Calculated properties

* NdNiSb in F-43m, temperature: 300, doping: 20: scattering in proportion to the density of states in r²SCAN with spin-orbit coupling Seebeck coefficient at room temperature and an electron concentration of 10²⁰ cm⁻³ with a scattering rate proportional to the density of states -205 uV/K, Seebeck coefficient α at room temperature for 10²⁰ cm⁻³ hole doping with relaxation time τ ∝ 1/DOS 75 uV/K